tetragonal (P42/nmc) Hf0.5Zr0.5O2:Ga with Ga at a cation-site fraction of 12.5% and compensating V_O at an O-site fraction of 3.12%, unstressed, disorder represented by a single Hf14Zr14Ga4O62 quasirandom cell | r2SCAN+rVV10 (remark: the tetragonal cell is distorted, and is tetragonal only on average) | volumetric mass density: 7.964 g/cm3 | effective frequency of the polar lattice vibrations: 254 cm⁻¹